First-principles data

A neutral In atom on Al's site in H-covered AlN(0001) (H on three top atoms in four, 1.00 nm² cell) was studied in r2SCAN+rVV10 (remark: includes a rearrangement of the surface), where its mean length of the In atom's bonds to the host (in the top atomic layer (a covered site)) equals 2.19 Å, its mean length of the In atom's bonds to the host (in the top atomic layer (a threefold site)) equals 2.09 Å, its mean length of the In atom's bonds to the host (in the third atomic layer) equals 2.12 Å and its mean length of the In atom's bonds to the host (in the fifth atomic layer) equals 2.11 Å.
Within r2SCAN+rVV10, a neutral In atom on Si's site in adsorbate-free Si(001)-(2×1) strained biaxially by −1.5% in the surface plane (2.29 nm² surface cell) (remark: includes a rearrangement of the surface) is found to have a mean length of the In atom's bonds to the host (in the fourth atomic layer (under a dimer row)) of 2.60 Å.